Calculated properties

1. hexagonal ordered Ta₀.₅Nb₀.₅N (P6̄m2), neutral N vacancy defect, 48 atoms per supercell: AM05 density of electronic states g(E) within roughly 0.4 eV on either side of the Fermi level 0.247 states/eV per atom
2. Co3NiSi8 (Cmmm), neutral Co interstitial, 24-atom cell: PBEsol density of electronic states g(E) within roughly 0.4 eV on either side of the Fermi level 0.278 states/eV per atom
3. cubic Laves phase SrPd₂: rev-vdW-DF2 density of electronic states g(E) within roughly 0.4 eV on either side of the Fermi level 0.442 states/eV per atom
4. tetragonal TiMoN (I4₁md): PBEsol density of electronic states g(E) within roughly 0.4 eV on either side of the Fermi level 0.736 states/eV per atom
5. Au3Ag2Cu7 (P-4m2), Mn substituting for Cu (site 2 of 4), 14.3% Mn: WC density of electronic states g(E) within roughly 0.4 eV on either side of the Fermi level 0.359 states/eV per atom, spin polarization around the Fermi energy -27.42 %, net spin magnetization integrated over the cell 4.235 Bohr magnetons, largest local magnetic moment (spin contribution) 3.890 Bohr magnetons
6. delta-titanium dihydride: WC density of electronic states g(E) within roughly 0.4 eV on either side of the Fermi level 0.469 states/eV per atom
7. cubic metallic rhodium (Fm3̄m): r²SCAN density of electronic states g(E) within roughly 0.4 eV on either side of the Fermi level 1.329 states/eV per atom
8. Sr3Fe2O5Br2 (I4/mmm), Cd substituting for Fe, 1 in 4: LDA (remark: not the ground state; doubtful) density of electronic states g(E) within roughly 0.4 eV on either side of the Fermi level 0.263 states/eV per atom, spin polarization around the Fermi energy -28.49 %
9. MnP-type PdSn: PBE density of electronic states g(E) within roughly 0.4 eV on either side of the Fermi level 0.261 states/eV per atom
10. orthorhombic TiNb₂CN₂ (Imm2): PBEsol density of electronic states g(E) within roughly 0.4 eV on either side of the Fermi level 0.367 states/eV per atom
11. orthorhombic LiAuAsCl (Pmmn), neutral As vacancy defect, 32 atoms per supercell: PBEsol density of electronic states g(E) within roughly 0.4 eV on either side of the Fermi level 0.220 states/eV per atom
12. D03 Cu₃Al, substitutional Pt impurity at the Cu site (next to 4 Al and 4 Cu), substitution level 1/24: LDA (remark: doubtful: the k-mesh, or the interpolation on it, may be too coarse) density of electronic states g(E) within roughly 0.4 eV on either side of the Fermi level 0.263 states/eV per atom